Computed values

crystal; symmetry; functional; result; expt.
LiCu2As2; I4/mmm; r2SCAN meta-GGA; computed E_gap 0.0 eV; -
Sc4TaN5; I4/m; r2SCAN meta-GGA; net spin moment 0.0 μB/atom; -
thorium disilicide; P6/mmm; r2SCAN meta-GGA; formation enthalpy -0.6 eV per atom; formation enthalpy -174.1 kJ/mol, or -0.6015 eV/atom (hexagonal, 298 K)
YAsTe; I4/mmm; r2SCAN+rVV10; "density 6.47 g/cm^3; E_compound − E_competing phases 69 meV/atom; cohesive energy Ec 4.62 eV per atom; Fermi-level density of states 0.28 per eV per atom"; -
Ca2PdH4; I4/mmm; r2SCAN meta-GGA; mean atomic volume 12 Å^3/atom; -
MoB2C; R-3m; r2SCAN meta-GGA; "largest site-resolved magnetic moment 1.56 μB; spontaneous magnetization 0.00 T; absolute value of the spin polarization at EF 0.0 %; ferromagnetic stabilization energy relative to the lowest competing magnetic order -38 meV per magnetic atom"; -
pyrite platinum dinitride; -; r2SCAN meta-GGA; total (electronic + ionic) dielectric constant 19; -
barium zinc oxide; P3_121; r2SCAN meta-GGA; "max. k_t² 3.2 %; maximum longitudinal piezoelectric coefficient d33 11.4 pC/N; e33,max 0.73 C m⁻²; highest longitudinal piezoelectric g constant 85.1 mV m/N; hydrostatic charge constant (dh) 0.0 pC/N; maximum shear piezoelectric coefficient 22.9 pC/N"; -